Calculated properties

| Compound | Space group | Case | Theory | Remark | Result |
|---|---|---|---|---|---|
| alpha-GaN | - | Cd incorporated on the Ga sublattice complexed with In incorporated on the Ga sublattice (Cd<sub>Ga</sub>–In<sub>Ga</sub>), charge +1, spin 1, about C1 symmetry, nucleus: Ga with 4 N at 1.93 to 1.95 Å, 5.19 Å from the atom with the most spin | DD-PBE0 on HSE06 geometries | - | ⁶⁹Ga quadrupole coupling constant 11.3 MHz; Voronoi atomic spin population ρ -0.002 electrons |
| NbN | P-6m2, hexagonal | Mn incorporated on the Nb sublattice (Mn<sub>Nb</sub>), element-rich limits at μ<sub>i</sub> = μ<sub>i</sub>(pure element) or where a vacancy formation energy reaches zero, other compounds neglected | RPBE on r²SCAN geometries | not checked against measurements | Mn impurity formation energy in the Nb-rich limit, referenced to bulk Mn 2.07 eV; Mn impurity formation energy in the N-rich limit, referenced to bulk Mn 0.16 eV |
| Si(100)-(2×1), with one F on each dimer atom | - | one impact of a neutral 5 eV Cl atom, incident along the normal, on a line that passes 1.31 Å from Si 2.5 Å below the top and 0.63 Å from Si 3.9 Å below the top, slab at 0 K | r²SCAN+rVV10 on r²SCAN geometries | not checked against measurements; one trajectory, not a mean | net reaction energy of the Cl impact, relaxed slab with Cl and all ejecta at rest, against the untouched slab and free projectile -1.96 eV |
| C | Fd-3m, cubic | V substituting for C at the (111) coherent twin boundary, in the q = +1 charge state | HSE06 on r²SCAN geometries | not checked against measurements; the charge may not stay on the guest; a lower structure may be missing | segregation energy at the site closest to the fault plane (negative = bound) 0.172 eV; ΔE<sub>seg</sub> (most favorable site near the fault, negative = segregation favored) -0.426 eV |
| one W adatom on the Pt(111) surface biaxially compressed by 3% | - | - | transition-state theory on RPBE | not checked against measurements; the prefactor is assumed, and may be tenfold off | rate constant k<sub>ex</sub>(25 °C) per path for exchange with a surface atom 39 s⁻¹; rate constant k<sub>ex</sub>(100 °C) per path for exchange with a surface atom 8600 s⁻¹; rate constant k<sub>ex</sub>(250 °C) per path for exchange with a surface atom 4.5e+06 s⁻¹; rate constant k<sub>ex</sub>(400 °C) per path for exchange with a surface atom 1.5e+08 s⁻¹ |
| Al<sub>3</sub>Hf | I4/mmm, tetragonal | substrate-free layer, 0.47 nm thick, parallel to the (112) plane, Al3Ti-type (D0₂₂), 2 atomic layers, at 300 K, current direction [1-10] | DFT-r2SCAN | not checked against measurements | width-normalized ballistic conductance 2.24 G₀/nm; Sharvin conductance per unit cross section G<sub>Sh</sub>/A 0.369 ×10¹⁵ S/m²; ballistic conductance per area normalized to the bulk value 0.794; σ/σ<sub>bulk</sub> in the constant relaxation time approximation with τ = τ<sub>bulk</sub> 0.587 |
| acetic acid adsorbed on zinc-blende ZnS(110), with one H2S for each top Zn, a third of them split into SH and H | - | 0.82 intact molecules per nm² | RPBE-D3//r²SCAN+rVV10 | not checked against measurements | electronic adsorption energy ΔE<sub>ads</sub>, exothermic negative -0.56 eV |
| Co/Si-terminated CoSi(100) slab with Rh substituted for one of its top-layer Si atoms | - | - | BEEF-vdW on rescaled rev-vdW-DF2 geometries | the same calculation in rev-vdW-DF2 missed its lab check on pure metals | ΔE<sub>seg</sub> (this site minus the equivalent site at 4.4 Å depth) -0.65 eV |